Computed values

Nb4Pt5Sn5 (I-4), V_Sn^{0} (4-fold site), 28-atom cell, from the pure elements
functional: DFT (PBEsol)
formation energy: 4.67 eV

Hf4CuGa (P4/mcc)
functional: PET-OMat-S (machine-learned potential)
formation energy: -0.23 eV per atom

Zr4CuGa (P4/mcc)
functional: r2SCAN+rVV10
volume: 19.6 Å³ per atom

SnPt3S4Se4 (P-3m1), P_S (site 1 of 2), 1 in 16
functional: r2SCAN+D3(BJ)+SOC
remark: doubtful: it includes the strain energy of another functional's geometry
substitution energy: 0.53 eV

(11-20) BaFeO6I surface (P312), 5.2 Å film
functional: TASK
remark: not the ground state
largest spin moment on one atom: 2.497 μB

Cd2SnGeAs4 (I-4)
functional: r2SCAN meta-GGA
lattice constant a: 6.059 Å
lattice constant c: 11.68 Å

BaMgAsF (P4/nmm), Si_As, 1 in 8
functional: PET-OMat-S (machine-learned potential)
substitution energy: 2.32 eV

(010) ZnGePAs surface (Cc), 11.8 Å film
functional: OFR2
remark: doubtful: it includes the strain energy of another functional's geometry
surface energy: 0.79 J/m²

Ba2ZrSnO6 (P4/mmm), V_O^{0} (next to 2 Zr), 30-atom cell
functional: r2SCAN meta-GGA
mean outward shift of the defect site's first shell of neighbours: -0.005 Å
largest shift of a host atom: 0.040 Å

(11-20) MnFeNi2 surface (R3m), 3.7 Å film
functional: r2SCAN meta-GGA
density of states within about 0.2 eV of the Fermi level: 0.682 states/eV per atom
spin polarisation near the Fermi level: -55.78 %
largest spin moment on one atom: 4.083 μB

Pd6Sn2Si (P-62m), (10-10) surface, 18.0 Å film
functional: vdW-DF-cx
remark: doubtful: it includes the strain energy of another functional's geometry
surface energy: 1.57 J/m²

Ta2CSi (P63/mmc)
functional: r2SCAN meta-GGA
lattice constant a: 3.225 Å
lattice constant c: 12.22 Å

PtPd4Ni4 (I4/mmm), Au_Ni, 1 in 12
functional: DFT (PBEsol)
substitution energy: 0.23 eV

(100) YTi2Al4 surface (I4/mmm), 10.3 Å film
functional: HISS
remark: doubtful: it includes the strain energy of another functional's geometry
surface energy: 1.93 J/m²

titanite-type CaGe2O5 (C2/c), vanadium-for-calcium substitution, 1 in 4
functional: r2SCAN meta-GGA
computed widest gap near the Fermi level: 2.582 eV
computed gap between filled and empty levels: 0.503 eV

(10-10) ZrCoZn surface (P-62m), 11.7 Å film
functional: r2SCAN meta-GGA
density of states within about 0.2 eV of the Fermi level: 0.773 states/eV per atom

AuGaSe2 (Pna21), (100) surface, 10.1 Å film
functional: PET-OMAD-S+D3(BJ) (machine-learned potential)
surface energy: 0.48 J/m²

NaC (Immm), Li substituting for Na, 1 in 16
functional: r2SCAN meta-GGA
lattice constant a: 4.105 Å
lattice constant b: 5.358 Å
lattice constant c: 6.277 Å
mean distance from the doped site to its 6 nearest neighbours: 2.553 Å
change in volume per atom: -1.886 %

γ-WO3, Pb_W (site 2 of 2), 1 in 8
functional: BEEF-vdW
remark: doubtful
net spin moment of the cell: 1.905 μB

(010) ordered Ga0.6Al0.4P surface (Imm2), 9.6 Å film
functional: DFT-LDA
remark: doubtful: it includes the strain energy of another functional's geometry
surface energy: 1.01 J/m²

Li2CaAg2P2 (R-3m)
functional: PET-OMat-S (machine-learned potential)
formation energy: -0.63 eV per atom

Y5Si3 (Fmmm), Ge_Si (10-fold site), 1 in 12
functional: r2SCAN meta-GGA
remark: doubtful: the cells may differ in a second way, such as a distortion that only some of them made, so their differences needn't come from the stated change
mean distance from the doped site to its 10 nearest neighbours: 3.223 Å

YPd3S4 (Pm-3n), Br_S, 1 in 16
functional: HSE06 hybrid DFT
substitution energy: 1.02 eV

MgYAg6 (C2/m), V_Ag^{0} (next to 8 Ag, 3 Mg and 1 Y), 32-atom cell
functional: DFT-LDA
density of states within about 0.4 eV of the Fermi level: 0.407 states/eV per atom

ordered FrBr0.4I0.6 (C2/m)
functional: HSE06 hybrid DFT
shortest distance between two atoms: 3.789 Å

CsRbIn2O2 (Cm), neutral H interstitial, 36-atom cell
functional: PBEsol+D3
net spin moment of the cell: 1 μB
largest spin moment on one atom: 0.331 μB

Ca2Pd3Sb4 (I4/mmm), Pd_i^{0}, 36-atom cell
functional: r2SCAN meta-GGA
remark: doubtful: the result may have an error that comes from the set-up or the analysis
largest shift of a host atom: 2.451 Å

(0001) Co3Sn4 surface (R-3m), 8.8 Å film
functional: DFT (PBEsol)
work function: 4.10 eV

Nb12Fe2PdRu (Fm-3)
functional: revTPSS
density of states within about 0.4 eV of the Fermi level: 0.848 states/eV per atom

(11-20) Ti3InS6 surface (R-3), 5.8 Å film
functional: PBEsol+DMFT
largest lasting moment of a d shell in the paramagnet: 0.462 μB
largest instantaneous moment of a d shell: 1.524 μB
mass enhancement of the quasiparticles: 1.490

PdAuCuSn2 (P3m1), (11-20) surface, 8.8 Å film
functional: AM05
remark: doubtful: it includes the strain energy of another functional's geometry
surface energy: 0.93 J/m²

(100) Zn3SSeTe surface (Imm2), 8.1 Å film
functional: HSE06@PBE
electron affinity: 3.43 eV